First-principles data

| crystal | space group | system | theory | ionization potential (IP) [eV] |
|---|---|---|---|---|
| Hf1 S2 Se2 Zr1 | P21/m | atomically thin sheet, 4 layers thick | LDA | 6.04 |